DFT results

According to r²SCAN, monoclinic Cu$_3$Nb(PO$_4$)$_4$ (Pm, #6) has a magnetization M of 0.00 μ_B/atom.
According to r²SCAN, cubic Nd$_3$Ni$_6$Si$_2$ (Im$\bar{3}$m, #229) has a compression modulus of 114 GPa.
According to r2SCAN+rVV10, tetragonal C$_{10}$H$_{16}$ (P$\bar{4}$2$_1$c, #114) has a mean atoms-in-molecules (AIM) charge on C of 0.02 e and a mean atoms-in-molecules (AIM) charge on H of -0.01 e.
At the r2SCAN+rVV10 level, orthorhombic Rb$_2$NiWS$_4$ (Fddd, #70) shows an energy offset between the first and second valence bands of 0.15 eV.
At the r²SCAN level, CoNi2 (Pm) (remark: metallic, and in good metals electrons carry most of the heat) shows a Pugh's ductility index (B/G) of 2.68, a longitudinal speed of sound of 5.99 km/s, a transverse sound velocity of 2.99 km/s, a mean sound velocity v$_m$ of 3.36 km/s, a Debye temperature (Θ$_D$) of 455 K and a minimum phonon thermal conductivity of 1.4 W m-1 K-1.
According to r2SCAN+U+rVV10, Cs4MnSb2Br12 (R-3m) has a conduction-band density-of-states effective mass of 0.99 m_0, a CB effective density of states at room temperature of 2.5e+19 cm⁻³, a splitting between the lowest CB and the next like-spin CB of 0.17 eV, a hole effective mass m$_p$* of 1.4 m_0, a m$_h$* (DOS) of 2.7 m_0 and an effective DOS N$_v$ (T = 300 K) of 1.1e+20 cm⁻³.
At the r2SCAN+U level, Mn(BF4)F (C2/c) shows an electron mass 29° off the c-axis of 0.65 m_0, an electron effective mass m* along a direction tilted 29° from the reciprocal axis a* of 0.65 m_0 and a m$_e$* along b of 0.69 m_0.
According to r²SCAN, tetragonal Zr$_4$RhBi$_2$ (I4/mcm, #140) has a theoretical band gap of 0.00 eV.
According to r2SCAN+U, rhombohedral RaNi$_4$O$_8$ (R$\bar{3}$m, #166) has an energy separation to the next valence band of the same spin of 0.09 eV.
At the r²SCAN level, monoclinic Y$_2$Ir$_2$Si (C2/c, #15) shows a reflectivity at 450 nm of 42 %, a reflectivity at 550 nm of 42 %, a reflectivity at 633 nm of 49 % and a reflectivity at 650 nm of 50 %.
According to r2SCAN+U, rhombohedral La$_2$CoGaO$_6$ (R$\bar{3}$, #148) has a minimum Co–O interatomic distance of 1.92 Å, a minimum Ga–O interatomic distance of 1.96 Å and a minimum La–O interatomic distance of 2.44 Å.
At the r2SCAN+rVV10 shifted to the HSE06 gap level, monoclinic RbHBrCl (Cm, #8) shows a principal refractive index at 589 nm (axis inclined 32° to c) of 1.53, a b-axis refractive index at 589 nm of 1.54 and a n(589 nm) at 47° from the a axis of 1.72.
At the r2SCAN+rVV10 level, C24H16Cl2Cu2N2O2 (P-1) shows a C$_{11}$ of 27.4 GPa, a C$_{12}$ of 8.3 GPa, a C$_{13}$ of 13.3 GPa, a C$_{22}$ of 40.7 GPa, a C$_{23}$ of 18.0 GPa and a C$_{33}$ of 40.0 GPa.
At the r²SCAN level, orthorhombic Cs$_2$AgF$_4$ (Cmce, #64) shows an opposite-spin valence band edge below the VBM of 0.50 eV and an opposite-spin conduction band edge above the CBM of 3.45 eV.
At the r²SCAN level, monoclinic La$_7$Y$_5$Nb$_4$O$_{28}$ (Pm, #6) shows a formation energy of -3.62 eV per atom.
According to r2SCAN+rVV10, rhombohedral K$_3$AgS$_2$ (R$\bar{3}$c, #167) has an ab-plane hole mass of 19 m_0 and a m$_h$* (∥ c) of 3.8 m_0.